Calculated properties

At the r2SCAN level, a TmIn(BO₃)₂(11-26) slab (No. 148) (remark: perhaps lowered by a distortion) shows a surface energy γ of 1.16 J m-2.

At the r2SCAN level, NaTa₃O₈ (No. 72) shows a density of 8.70 g cm⁻³, a formation energy with respect to competing phases of 8 meV per atom and a cohesive energy of 6.99 eV/atom.

According to r2SCAN, a Ca₃Zn(010) slab (No. 63) has a surface energy γ of 0.44 J m-2.

According to r2SCAN, SrMg₂O₃ (No. 164) has a V/N of 11.6 Å³ per atom.

According to r2SCAN, Dy₂O₂(CO₃) (No. 63) has a density of 7.19 g cm⁻³ and a formation energy with respect to competing phases of -31 meV per atom.

At the r2SCAN level, NbPd₂Te₃ (No. 11) shows a magnetic moment per atom of 0.00 μB/atom.

At the isotropic Eliashberg theory in r2SCAN level, Ag5Au4Sn (P-1) shows a superconducting Tc within the isotropic approximation to Eliashberg theory of 0.0 K.

According to Boltzmann equation in r2SCAN+rVV10, Sc₄C₃ (No. 220) has an average relative linewidth ⟨Γ/ω⟩ at 300 K from the r2SCAN phonon Boltzmann equation of 0.97 %.